First-principles data

We ran rev-vdW-DF2 on a 2D sheet of monoclinic MnFeP2S6 [C2, #5] (2-layer) and found that its magnetic moment is 0.80 μB per atom.

We ran PET-OMAD-S (machine-learned potential) on orthorhombic ordered TaW0.5Mo0.5Si4(010) [Cmm2, #35] (film 4.0 angstroms in thickness) and found that its surface formation energy is 2.24 J/m^2.

We ran PBEsol on oxygen at the nitrogen position (site 1 of 2) in trigonal TaNbN [P31m, #157] (sublattice concentration 1/9) and found that its energy of substitution is -0.35 eV.

We ran PET-OMat-S (machine-learned potential) on Al substituting for Si (site 1 of 3) in Ge3Si3N8 [Pm] (1 in 6) and found that its energy of substitution is 0.74 eV.

When the (010) surface of SnGeSb2Te5 [Cm] (12.2 Å film) is calculated with PBEsol, the VBM depth below vacuum is 4.53 eV.

We ran LDA on a sheet of GeC [P63/mmc] (2 layers) and found that its calculated bandgap energy is 1.15 eV.

We ran PBEsol on monoclinic YTaO4 (yttrium tantalate) [P2_1/c, #14] and found that its directionally averaged hole effective mass (harmonic mean) is 3.413 mₑ.

We ran PBEsol on cubic MnCo(110) [Pm-3m, #221] (film 7.9 angstroms in thickness) and found that its vacuum work function is 4.84 eV.

When a 2D sheet of Sn3Se5S is calculated with PBE+D3(BJ) (remark: doubtful), the VBM depth below vacuum is 5.84 eV.

When wurtzite tin carbide(10-10) (hydrogen-terminated film, 15.4 Å thick) is calculated with PW91, the VBM depth below vacuum is 4.40 eV.

When a neutral O interstitial in Zr2Ti2Si3Ge [P1] (32-atom cell, from the pure elements) is calculated with LDA (remark: doubtful: it includes the strain energy of another functional's geometry), the ΔE_f is -2.63 eV.

We ran PBE on the (010) surface of In2ScAlN4 [Cm] (8.6 Å film) and found that its VBM depth below vacuum is 4.83 eV.